the reactant complex of the gas-phase reaction MoOCl4 + Si(NH2)(OSiH3)3 → MoO(NHSi(OSiH3)3)Cl3 + HCl, singlet; second reactant: a molecular model of an amino group on oxide; surface modeled: silicon oxynitride; ωB97X-D3(BJ); H–Cl distance (bond formed in the reaction) 2.77 Å; H-Cl MBO (bond formed on reaction) 0.00
dissociation of adsorbed AlH(CH3) into adsorbed AlH and CH3 on the Al-terminated Al3Ta(110) surface; rev-vdW-DF2 (remark: this method missed its lab check); forward activation barrier from the adsorbed reactant 0.78 eV
Al/W co-doped tetragonal ZrO2 (P42/nmc) with 6.25% Al and 3.12% W on the cation sites, stress-free, one quasi-random Zr29Al2WO64 cell; r2SCAN+rVV10 (remark: not checked against measurements; the tetragonal cell is distorted, and is tetragonal only on average); B_VRH 178 GPa; Hill-averaged shear modulus 47 GPa
two-atom system of uncharged Ar and Se in free space, lowest electronic state found, classical scattering by the repulsive part of the potential, by centre-of-mass energy; scalar-relativistic LDA (remark: not checked against measurements); σm at 100 eV 3.87 Å²; σm at 300 eV 2.28 Å²; σm at 1000 eV 1.11 Å²; σm at 3000 eV 0.537 Å²
gaseous CHClI, name: chloroiodomethyl radical; B2GP-PLYP-D3(BJ)//ωB97X-D3(BJ) (remark: not checked against measurements); vertical ionisation energy (VIE) 8.06 eV; vertical electron affinity 0.56 eV; adiabatic electron affinity 1.58 eV; vertical photodetachment energy of the anion 2.56 eV
bare RuAl(110) surface, surface Ru atom (bonded to H, 6 Al and 4 Ru; level with the adsorbate-free surface's top heavy atom) beside reacted (benzene)(1,3-cyclohexadiene)ruthenium (split into C12H13Ru (on Al and Ru) and H (on Ru)), coverage 1.00 per nm²; r2SCAN ΔSCF on r2SCAN+rVV10 geometries (remark: its lab check passed, but had no case like this; its calibration, in a metal, may not carry over; other products may be lower); binding energy Eb of the ruthenium 3d5/2 level with respect to the Fermi energy after calibration to one experimental line 278.62 eV
AlN, substitutional Hf impurity at the Al site complexed with a missing Al atom, in its lowest form at each charge; HSE06 (remark: not checked against measurements); Ω_rel at q = 0 9.8 Å³; dE_f/dε for biaxial strain in the (001) plane, tension positive, q = 0 -355 meV/%; minimum ∂E_form/∂ε over orientations, uniaxial tension along [100] with lateral relaxation, charge state 0 -131 meV/%; maximum ∂E_form/∂ε over orientations, uniaxial tension along [100] with lateral relaxation, charge state 0 -124 meV/%
gaseous YCl, name: yttrium monochloride; ωB97M-V without VV10//ωB97X-D3(BJ); net dipole moment 2.75 D
Si-terminated PtSi(011) slab with P substituted at one Si site 3.1 Å below the surface, axes b < a < c; RPBE on rescaled rev-vdW-DF2 geometries (remark: the same calculation in rev-vdW-DF2 missed its lab check on pure metals); substitutional impurity formation energy (μ_P set by gaseous PH3 minus 3/2 H2, μ_Si by bulk solid Si) 1.23 eV; segregation energy relative to the equivalent site 5.1 Å below the surface (negative if this site is favored) 0.12 eV
WOI2 → WOI + I (gas phase); PBE0-D3(BJ)//ωB97X-D3(BJ) (remark: not checked against measurements); ΔE_diss(0 K) 3.39 eV
polar orthorhombic HfO2 in Pca21, #29, v_O-mediated N_O diffusion, path: the lowest for long-range travel along one line, charge +1; r2SCAN (remark: a rival form or path lies close; not checked against measurements); lowest principal component of the activation elastic dipole tensor, transition state minus the orientation average of the ground state (positive if the crystal expands) -12.3 eV; ΔP2 (ΔP1 ≤ ΔP2 ≤ ΔP3), principal values of the saddle-point elastic dipole minus the orientation-averaged ground-state dipole, positive = expansive 8.5 eV; largest principal value of the saddle-point elastic dipole tensor relative to the orientationally averaged ground-state dipole tensor (positive for lattice expansion) 12.1 eV
bare TiN(100) surface, inhibitor layer of ethanethiol (bound by EtSH → C2H5S* + ½ H2), 1.78 nm² cell; optB88-vdW//r2SCAN+rVV10 (remark: r2SCAN+rVV10 missed its lab check on layers' densities and losses); reaction energy per newly adsorbed molecule as the surface density rises from 3.9 to 4.5 molecules/nm² -1.33 eV; reaction energy per newly adsorbed molecule as the surface density rises from 4.5 to 5 molecules/nm² -1.09 eV
amorphous In-Zn mixed oxide with a molar In-to-Zn ratio of 1:1, O atom (bonded to 2 In and 2 Zn; 3.07 Å from the defect) at an O vacancy (charge 0; the missing O was bonded to 2 In and 1 Zn; nearest metals Zn at 1.7 Å, In at 1.7 Å, In at 2.1 Å, In at 3.2 Å and In at 3.4 Å); r2SCAN (remark: such values missed their lab check; a learned potential made the glass); C_Q(¹⁷O) -2.24 MHz; electric field gradient asymmetry parameter 0.81
GaN in P63mc, #186, Mg_Ga at the perfect basal screw dislocation, Burgers vector 1/3⟨11-20⟩, line along ⟨11-20⟩, core structure: shuffle set, in the middle of a six-membered ring, one defect per 12.7 Å of line; r2SCAN; distance between Mg and its closest neighboring atom at the core, charge -1 2.08 Å; Löwdin charge on Mg at the dislocation core in charge state -1 1.65 e; distance of the lowest-energy site from the dislocation core centre, charge state -1 1.3 Å; excess Voronoi cell volume in the defect-free core at its preferred segregation site (charge state -1) 2.1 %
hexagonal ZrPt3, r2SCAN structure; PBEsol; ⟨vF⟩ 5.51 ×10⁵ m/s
gas-phase reaction Hf(CH3O)(MeCp)2(CH3) + B(OH)(OSiH3)2 → Hf(OB(OSiH3)2)(CH3O)(MeCp)(CH3) + MeCpH, second reactant: a molecular model of boron's hydroxyl; surface modeled: silica; MeCpH: 1-methylcyclopentadiene; ωB97M-V//ωB97X-D3(BJ); κ_Eck at 100 °C for the highest-lying TS 2.6; κ_Eck at 200 °C for the highest-lying TS 1.8; κ_Eck at 300 °C for the highest-lying TS 1.5; κ_Eck at 400 °C for the highest-lying TS 1.3